Crystal & Symmetry & System & Theory & Mean outward shift of the defect site's first shell of neighbours [Å] & Largest shift of a host atom [Å] \\
\hline
Hg₃Cd₄S₆Se & No. 160 & Va(Hg) (q = 0) defect (next to 1 S and 3 Se), 42 atoms per supercell & r2SCAN & -0.275 & 0.302 \\
RuRh3 & Pm-3m & neutral Rh vacancy, 32-atom cell & r2SCAN & -0.020 & 0.023 \\
V₅TiSb₂ & No. 115 & Sb(Ti) (q = 0) defect, 32 atoms per supercell & r2SCAN & 0.041 & 0.150 \\
BiTeS₂O & No. 129 & Va(O) (q = 0) defect, 40 atoms per supercell & r2SCAN & -0.007 & 0.105 \\
Sn₅Ag & No. 69 & Va(Sn) (q = 0) defect (13-fold site), 24 atoms per supercell & PBEsol & -0.060 & 0.270 \\
Zn₄Pt₂La & No. 136 & Va(Zn) (q = 0) defect, 28 atoms per supercell & r2SCAN & -0.037 & 0.240 \\
AlMoSr₂O₆ & No. 225 & Va(Al) (q = 0) defect, 40 atoms per supercell & r2SCAN & 0.130 & 0.130 \\
AgNa₂AsS₄ & No. 82 & S(Ag) (q = 0) defect, 32 atoms per supercell & r2SCAN & 0.054 & 1.111 \\